First-principles data

DFT-PBEsol predicts that CaAg₅Mg intermetallic in I4̄m2 has a lowest zone-center optical phonon frequency (negative if imaginary) of 62.63 cm^-1, a basal-plane ρe-ph at 300 K of 7.074 μΩ cm, a phonon contribution to the c-axis resistivity at 300 K of 7.009 μΩ cm, a λ of 0.201 and an electronic MFP λe (T = 300 K) of 19.84 nm.
PET-OMat-S (machine-learned potential) predicts that Ga₂In₄P₃As₃ in P3m1 (at 2 GPa) has a lowest zone-center optical phonon frequency (negative if imaginary) of 30.68 cm^-1.